With r²SCAN with spin–orbit coupling, we obtain for SrPt4P6 (space group C2/c) (remark: The undoped crystal's own electrons and holes change the coefficient by 10 μV/K or more up to 10¹⁸ per cm³ at 600 K and up to 10¹⁹ at 900 K, and the second set's often at heavier doping and lower temperature too. Those values, of which some even have their sign reversed, hang on the gap, and on giving electrons and holes the same relaxation time. r2SCAN usually makes a gap too narrow. HSE06 gives these bands a gap of 0.84 eV) a 300 K intrinsic carrier concentration of 3.5e+14 cm^-3, a 600 K intrinsic carrier concentration of 2.9e+17 cm^-3 and a 900 K intrinsic carrier concentration of 3.8e+18 cm^-3. With r²SCAN+U, we obtain for Co3B7O13I (space group #161) a phonon contribution to the Helmholtz free energy (T = 50 K) of 113 meV atom⁻¹, a phonon contribution to the Helmholtz free energy (T = 100 K) of 112 meV atom⁻¹, a phonon contribution to the Helmholtz free energy (T = 200 K) of 107 meV atom⁻¹, a phonon contribution to the Helmholtz free energy (T = 298 K) of 97 meV atom⁻¹, a phonon contribution to the Helmholtz free energy (T = 600 K) of 39 meV atom⁻¹ and a phonon contribution to the Helmholtz free energy (T = 1000 K) of -85 meV atom⁻¹. With r²SCAN with spin–orbit coupling, we obtain for valence-band holes in AlGaP2S8 (space group #16) a thermoelectric power at 300 K and a carrier density of 1e+18 cm⁻³ of 586 uV/K, a thermoelectric power at 300 K and a carrier density of 1e+19 cm⁻³ of 389 uV/K, a thermoelectric power at 300 K and a carrier density of 1e+20 cm⁻³ of 203 uV/K and a thermoelectric power at 300 K and a carrier density of 1e+21 cm⁻³ of 69 uV/K. With r2SCAN, we obtain for SnBe2SiP4 (space group #82) (T = 300 K) an intragranular κ_lat along the a axis (grain size 100 nm) of 13 W m-1 K-1, an intragrain lattice thermal conductivity along b for a grain size of 100 nm of 13 W m-1 K-1 and a lattice thermal conductivity κL of an individual 100 nm crystallite along the c axis of 9.4 W m-1 K-1.